Relaxed structures from a DFT study of interstitial O near the interface of SiO2 on Si(111)

They can include metastable forms and reference structures, such as a clean host or a free molecule. Learned potentials proposed many of the starting structures, and made any amorphous part.

A periodic cell (H12O171Si364, charge -2), relaxed in HSE06:
547
Lattice="11.5491 13.3358 0 -11.5491 13.3358 0 -0.2515 0.7446 30.4363" pbc="T T T"
Si -3.931 13.611 0.507
Si -2.016 3.612 0.569
Si -5.881 10.356 0.626
Si -2.047 16.92 0.55
Si -0.08 0.288 0.707
Si -1.928 10.292 0.658
Si 1.864 10.277 0.745
Si 5.609 10.354 0.696
Si 7.607 13.54 0.674
Si -0.074 13.598 0.711
Si 0.018 20.233 0.715
Si 3.739 20.211 0.72
Si -1.947 23.612 0.678
Si 1.858 23.618 0.712
Si 1.934 3.457 0.822
Si 0.029 6.86 0.773
Si 3.75 6.931 0.772
Si -7.761 13.731 0.805
Si 3.783 13.739 0.811
Si 1.944 16.799 0.782
Si -3.944 20.189 0.847
Si -3.931 6.819 0.851
Si -5.875 16.942 0.864
Si 5.669 16.929 0.864
Si -3.923 9.156 1.305
Si 7.599 9.176 1.336
Si -7.758 9.143 1.414
Si -5.829 12.546 1.446
Si -2.029 12.51 1.429
Si -3.917 15.795 1.443
Si -0.104 15.833 1.432
Si 7.645 15.796 1.419
Si -1.945 19.123 1.448
Si -0.107 2.503 1.48
Si 1.903 5.721 1.549
Si -1.943 5.786 1.518
Si -0.049 9.126 1.477
Si 3.766 9.158 1.53
Si -9.683 12.518 1.458
Si 1.87 12.515 1.477
Si 5.675 12.533 1.533
Si 9.557 12.487 1.476
Si 1.874 19.058 1.513
Si -0.046 22.471 1.48
Si 5.657 19.147 1.603
Si -5.89 19.158 1.608
Si -7.727 15.838 1.787
Si 3.81 15.843 1.789
Si -3.92 9.154 3.717
Si 7.62 9.161 3.741
Si -0.087 2.488 3.847
Si -7.759 9.144 3.787
Si -0.068 9.134 3.83
Si -9.694 12.492 3.82
Si -5.844 12.5 3.807
Si -2.004 12.489 3.791
Si 1.856 12.493 3.837
Si 9.552 12.484 3.832
Si -3.908 15.81 3.809
Si -0.085 15.824 3.81
Si 7.645 15.804 3.804
Si -1.967 19.131 3.812
Si -0.067 22.474 3.83
Si -1.966 5.793 3.864
Si 1.876 5.774 3.895
Si 3.78 9.153 3.874
Si 5.691 12.498 3.88
Si 1.859 19.111 3.864
Si -5.863 19.161 3.932
Si 5.682 19.157 3.927
Si -7.755 15.82 4.069
Si 3.787 15.822 4.071
Si -3.912 4.693 4.613
Si -2.012 8.041 4.589
Si 1.854 8.021 4.624
Si -5.829 8.067 4.61
Si 5.72 8.064 4.637
Si -7.765 11.371 4.593
Si -3.922 11.363 4.572
Si -0.081 11.373 4.591
Si 7.627 11.362 4.601
Si -1.996 14.7 4.612
Si 9.552 14.701 4.632
Si -3.904 18.036 4.604
Si -0.07 18.024 4.644
Si -2.011 21.37 4.575
Si 1.868 21.359 4.588
Si -0.068 24.705 4.603
Si -0.06 4.69 4.67
Si 3.786 4.717 4.749
Si 3.767 11.379 4.653
Si -9.723 14.694 4.668
Si -5.802 14.689 4.675
Si 1.817 14.699 4.668
Si 5.743 14.703 4.688
Si 3.773 18.059 4.734
Si -3.921 11.36 6.941
Si -2.005 21.371 6.948
Si 1.86 21.364 6.944
Si -3.915 4.705 6.967
Si -0.067 4.699 7.011
Si -2.007 8.04 6.96
Si 1.852 8.03 6.973
Si -5.837 8.057 6.972
Si 5.714 8.055 6.991
Si -7.772 11.367 6.961
Si -0.085 11.372 6.951
Si 3.768 11.375 7.006
Si 7.63 11.359 6.962
Si -9.718 14.69 7.018
Si -5.823 14.688 7.012
Si -2 14.703 6.97
Si 1.825 14.696 7.02
Si 5.724 14.697 7.025
Si 9.547 14.702 6.987
Si -3.907 18.045 6.958
Si -0.071 18.033 6.989
Si -0.077 24.704 6.959
Si 3.782 4.711 7.066
Si 3.774 18.051 7.056
Si 1.829 10.253 7.748
Si -0.069 20.266 7.738
Si 1.845 23.582 7.73
Si -0.093 0.241 7.787
Si -2.002 3.594 7.763
Si 1.849 3.583 7.794
Si -3.924 6.929 7.767
Si -0.076 6.933 7.76
Si 3.783 6.944 7.779
Si -5.842 10.273 7.764
Si -2.001 10.261 7.755
Si 5.705 10.272 7.776
Si -7.77 13.586 7.772
Si -3.907 13.57 7.766
Si -0.099 13.579 7.784
Si 3.774 13.601 7.787
Si 7.639 13.572 7.776
Si -5.817 16.924 7.756
Si -1.999 16.928 7.755
Si 1.844 16.924 7.791
Si 5.72 16.931 7.767
Si -3.92 20.263 7.768
Si 3.785 20.283 7.77
Si -1.994 23.589 7.752
Si -2.005 3.602 10.107
Si 1.849 3.588 10.134
Si -3.925 6.93 10.135
Si -0.068 6.933 10.117
Si 3.777 6.93 10.12
Si 1.818 10.245 10.098
Si -5.846 10.27 10.124
Si -2.003 10.267 10.12
Si 5.702 10.269 10.129
Si -7.775 13.59 10.135
Si -3.922 13.575 10.116
Si -0.108 13.582 10.138
Si 3.77 13.601 10.149
Si 7.626 13.574 10.12
Si 11.449 13.576 10.139
Si -5.815 16.926 10.093
Si -2.002 16.938 10.102
Si 1.847 16.926 10.136
Si 5.725 16.93 10.106
Si -3.925 20.267 10.131
Si -0.064 20.263 10.098
Si 3.78 20.267 10.116
Si -1.994 23.594 10.115
Si 1.83 23.569 10.083
Si -0.094 2.48 10.878
Si -1.984 5.827 10.902
Si 1.858 5.813 10.909
Si -0.1 9.142 10.937
Si -7.783 9.155 10.87
Si -3.917 9.161 10.914
Si 3.758 9.158 10.864
Si -9.712 12.446 10.865
Si -5.846 12.485 10.931
Si 1.828 12.462 10.873
Si 5.7 12.485 10.929
Si 9.525 12.469 10.947
Si -7.743 15.842 10.871
Si -3.903 15.798 10.884
Si -0.095 15.818 10.886
Si 3.799 15.848 10.892
Si 7.639 15.798 10.882
Si -5.856 19.136 10.898
Si 5.692 19.141 10.908
Si -1.986 19.165 10.888
Si 1.859 19.151 10.907
Si -3.914 22.497 10.907
Si -0.087 22.466 10.923
Si -2.028 12.476 10.958
Si -0.09 2.481 13.213
Si 3.744 9.155 13.197
Si -9.725 12.425 13.204
Si 1.81 12.449 13.211
Si -3.893 15.8 13.23
Si -0.094 15.824 13.226
Si 7.65 15.794 13.224
Si -7.729 15.872 13.211
Si 3.815 15.873 13.238
Si -1.978 19.174 13.24
Si 3.755 22.484 13.208
Si -1.962 5.829 13.256
Si 1.866 5.809 13.268
Si -0.121 9.134 13.31
Si -3.915 9.163 13.275
Si -5.856 12.494 13.297
Si -2.059 12.49 13.329
Si 5.69 12.488 13.289
Si 9.495 12.478 13.313
Si -5.868 19.125 13.252
Si 1.865 19.146 13.269
Si 5.685 19.127 13.265
Si -3.915 22.501 13.263
Si -0.107 22.45 13.297
Si -9.664 14.694 13.777
Si 1.878 14.71 13.827
Si -5.86 8.04 13.937
Si 5.684 8.043 13.904
Si -3.895 18.032 13.939
Si 7.662 18.026 13.933
Si -0.047 4.685 14.048
Si 1.845 8.036 14.025
Si -7.788 11.351 14.018
Si 3.744 11.361 13.995
Si -5.833 14.748 14.032
Si 5.715 14.732 14.034
Si -0.068 18.038 14.029
Si 1.86 21.364 14.044
Si -0.129 24.684 14.029
Si -0.133 11.373 14.055
Si -1.986 14.727 14.117
Si 9.561 14.717 14.087
Si -2.045 21.358 14.144
Si -2.045 8.017 14.157
Si -3.974 11.355 14.169
Si 7.578 11.355 14.16
Si -7.784 18.055 14.162
Si 3.764 18.063 14.174
Si -9.627 14.651 16.044
Si 1.914 14.689 16.106
Si 5.668 8.042 16.208
Si 7.693 17.985 16.245
Si -5.861 8.033 16.25
Si 3.694 11.351 16.331
Si -3.874 18.011 16.256
Si 0.005 4.668 16.406
Si 1.84 8.041 16.368
Si -7.822 11.336 16.364
Si -0.202 11.374 16.408
Si 5.715 14.734 16.384
Si -5.835 14.775 16.381
Si -0.046 18.049 16.379
Si 1.869 21.366 16.398
Si -0.201 24.667 16.375
Si 9.586 14.733 16.467
Si -1.962 14.758 16.51
Si -2.077 7.956 16.566
Si -4.029 11.337 16.578
Si 7.517 11.333 16.568
Si -7.787 18.059 16.6
Si 3.763 18.069 16.614
Si -2.089 21.308 16.551
Si -11.503 13.59 16.951
Si -7.754 13.586 16.983
Si 0.054 13.633 17.043
Si 3.779 13.583 17.011
Si 1.865 3.37 17.149
Si 1.73 10.277 17.082
Si 1.803 16.793 17.136
Si 5.791 16.973 17.142
Si -4.122 20.155 17.137
Si 1.749 23.605 17.08
Si -1.932 3.658 17.233
Si -4.106 6.782 17.154
Si -0.041 6.901 17.173
Si 3.813 7.053 17.227
Si 5.517 10.163 17.199
Si -3.947 13.642 17.171
Si 7.619 13.624 17.183
Si -5.757 17.016 17.198
Si -0.055 20.265 17.172
Si -6 10.144 17.263
Si -2.089 10.204 17.318
Si -1.966 17.03 17.261
Si 3.85 20.385 17.297
Si -2.096 23.537 17.322
H -7.83 13.644 18.457
H 3.713 13.596 18.489
O -11.043 13.69 18.515
O 0.543 13.798 18.615
O 1.753 2.768 18.69
O -4.66 6.454 18.693
O 1.594 10.314 18.709
O 1.518 16.333 18.709
O 6.117 17.205 18.747
O -4.682 19.887 18.678
O 1.634 23.614 18.707
O 4.061 7.472 18.815
O 5.17 9.878 18.797
O -4.111 13.839 18.791
O 7.518 13.801 18.811
O -5.445 17.314 18.797
O -1.822 3.883 18.866
O -6.284 9.828 18.876
O -1.905 17.273 18.898
O 4.147 20.769 18.895
O -2.068 10.136 18.969
O -2.071 23.46 18.973
Si 0.16 6.813 19.507
Si -10.294 14.763 19.48
Si 1.192 14.97 19.526
Si 0.181 20.133 19.5
Si 6.554 18.493 19.638
Si -5.053 18.636 19.679
Si 4.489 8.74 19.761
H 1.231 19.148 19.841
H 1.199 5.838 19.909
Si -6.987 8.709 19.851
O -1.307 6.255 20.006
O 0.58 8.285 20.082
Si 1.581 9.564 20.136
O -1.264 19.592 20.071
O 0.628 21.591 20.098
Si 1.629 22.877 20.135
Si -2.025 4.798 20.204
Si -3.543 13.379 20.217
O -9.128 13.89 20.188
O 2.535 14.431 20.235
Si -2.088 18.19 20.241
O 7.907 11.729 20.345
O -3.648 11.769 20.299
Si 8.053 13.335 20.251
O -1.998 13.806 20.346
O -3.62 4.888 20.425
Si -2.693 10.47 20.426
Si -2.673 23.77 20.449
O 0.112 1.865 20.511
O 3.116 9.205 20.47
O 9.566 13.778 20.47
O -3.667 18.402 20.478
O 3.16 22.518 20.496
O 0.128 15.243 20.696
O 5.316 18.686 20.673
O -6.295 18.937 20.655
O 5.526 8.488 20.967
O -3.573 9.256 21.007
O -3.536 22.544 21.029
O -5.999 8.463 21.131
O 1.09 10.635 21.223
O 1.126 23.945 21.212
O -4.324 14.128 21.377
O 7.245 14.081 21.4
Si -0.891 14.225 21.435
Si 10.758 14.255 21.441
O -6.883 14.448 21.406
O -1.434 4.158 21.53
O -1.517 10.733 21.475
O 4.752 14.597 21.517
O -1.475 24.065 21.471
Si -8.487 14.385 21.6
O -1.539 17.477 21.559
Si 3.171 14.765 21.672
O -9.23 15.756 21.836
O -0.134 12.893 21.922
O -0.052 26.237 21.914
Si 6.728 8.89 21.971
Si -0.124 11.282 22.047
Si -0.074 24.633 22.023
Si -4.803 9.112 22.051
O 2.811 16.28 22.116
Si -6.806 18.7 22.205
Si -5.596 14.263 22.347
O -7.707 17.404 22.345
Si 5.247 18.772 22.29
Si 5.999 14.087 22.387
O 1.491 20.139 22.538
O -1.175 1.853 22.704
H 0.667 5.911 22.687
O -4.851 6.014 22.657
O -5.205 10.537 22.671
O -1.479 15.1 22.665
Si -0.8 3.446 22.838
O 3.864 6.615 22.818
O 1.22 6.695 22.771
O 2.611 13.759 22.815
O 4.02 19.704 22.822
O 0.733 3.821 22.93
O 6.406 10.168 22.899
O 5.704 12.623 22.945
O -8.813 13.422 22.877
Si -1.084 16.67 22.87
H 0.686 20.532 22.875
O 5.24 17.328 23.018
O -5.377 18.593 22.975
O -4.491 21.041 22.994
Si -9.128 16.843 23.146
O 0.492 16.801 23.055
O -5.748 12.947 23.227
O -4.334 8.308 23.397
O -5.358 15.467 23.364
Si 2.02 16.718 23.469
O 0.02 10.853 23.58
O 6.325 15.045 23.628
Si 2.596 19.652 23.619
O 0.083 24.204 23.555
Si 2.506 6.338 23.718
Si 6.08 11.383 23.885
Si -5.416 11.554 23.908
Si -4.722 19.728 23.904
Si -4.417 6.806 23.977
O 2.465 18.12 24.072
O -1.563 4.008 24.162
O 2.488 4.825 24.214
Si 6.027 16.522 24.175
O -1.671 17.283 24.219
Si -9.145 14.088 24.336
O -8.907 15.662 24.305
Si 2.241 14.032 24.376
O -3.261 19.364 24.526
O -3.044 6.196 24.587
O 0.729 13.59 24.645
O 2.321 15.622 24.615
O -10.683 13.782 24.733
O 7.415 17.172 24.656
O -6.702 11.123 24.768
O 4.811 11.065 24.817
H 9.967 13.215 24.839
O -4.153 11.688 24.918
O 7.319 11.754 24.875
Si -5.145 15.801 24.925
Si -2.767 4.635 25.003
Si 0.7 10.588 25.01
O 2.287 10.875 24.989
H -1.721 13.134 24.973
O -4.125 17.036 24.983
O 5.925 19.891 25.049
O 2.335 20.472 25.002
Si 0.778 23.98 24.983
O 2.353 24.266 25.01
O 2.398 7.262 25.055
Si -2.827 17.918 25.134
O -5.804 19.916 25.096
O 3.305 13.255 25.308
O 0.617 22.42 25.33
O 0.523 9.056 25.41
O -8.176 13.321 25.402
O 5.037 16.403 25.44
Si -7.936 11.738 25.596
Si 3.537 11.676 25.587
O -6.535 16.358 25.554
Si -0.34 26.516 25.611
Si -0.434 13.09 25.66
O -4.579 14.654 25.865
O 0.054 24.982 26.02
Si 1.453 7.958 26.137
O 0.012 11.583 26.08
Si 1.441 21.268 26.091
Si -3.984 11.69 26.539
Si 7.523 11.967 26.468
O -2.466 4.557 26.596
Si 5.835 19.674 26.65
O -2.328 18.002 26.671
Si -5.816 19.666 26.683
O -2.564 10.957 26.853
O 8.928 11.3 26.916
O 7.487 13.529 26.869
O 0.277 20.477 26.922
O 0.374 7.069 26.988
O -0.479 14.011 26.965
O 10.994 14.019 26.967
Si 5.18 16.715 27.01
O -5.158 10.736 27.115
Si -6.446 16.718 27.121
O 5.962 18.134 27.128
O -4.537 20.53 27.139
O -4.482 7.218 27.169
O -7.679 11.459 27.177
O 3.766 11.508 27.184
O -5.678 18.156 27.216
O 4.422 20.184 27.203
O 2.433 21.842 27.233
O 4.356 6.869 27.305
O 2.414 8.621 27.274
O 6.355 11.228 27.273
O -4.006 13.014 27.411
Si -4.298 14.642 27.61
O -2.981 15.635 27.597
O 5.989 15.532 27.733
O 3.742 16.785 27.717
O -7.908 16.853 27.779
O -0.927 22.721 27.804
O -0.58 3.19 27.856
Si -2.11 3.684 27.91
O -9.937 15.185 27.907
O 1.654 15.21 27.898
O -5.644 15.585 27.922
O 8.565 15.675 27.87
O -0.582 16.486 27.946
Si -2.138 16.946 27.892
O -0.812 9.28 27.953
Si -6.482 10.744 28.001
Si 4.996 10.873 28.029
Si 7.326 14.681 27.986
Si 0.023 1.702 28.055
O -2.055 6.976 28.086
Si -0.596 7.676 28.127
Si 3.719 8.111 28.073
O 4.822 9.282 28.125
Si 0.062 15.017 28.078
O -2.114 20.415 28.134
Si -0.67 21.127 28.071
Si 3.709 21.327 28.074
Si -2.227 23.638 28.121
Si -2.131 10.186 28.188
O -6.838 9.207 28.319
Si -3.605 21.013 28.319
Si -3.521 7.589 28.38
O -3.464 22.622 28.371
O -3.336 9.171 28.597
Si 2.747 16.04 28.736
Si -8.869 16.044 28.758
O -2.347 4.412 29.348
O -2.436 17.64 29.344
O -4.163 14.341 29.365
O -0.375 1.102 29.505
O -1.954 11.162 29.461
O -6.265 11.419 29.45
O 5.077 11.428 29.538
O 7.282 14.065 29.477
O -0.269 14.353 29.511
O 3.326 20.752 29.528
O 0.013 20.947 29.521
O -2.026 24.49 29.476
O 0.023 7.424 29.593
O 3.354 7.674 29.577
O 2.016 17.188 29.632
O 1.904 3.818 29.669
O -4.245 7.06 29.711
H 1.64 11 29.691
O -8.084 14.947 29.665
O 3.532 14.948 29.657
O -4.313 20.564 29.685
H 1.578 24.36 29.657
H -6.287 17.717 29.827
H 5.258 17.692 29.823
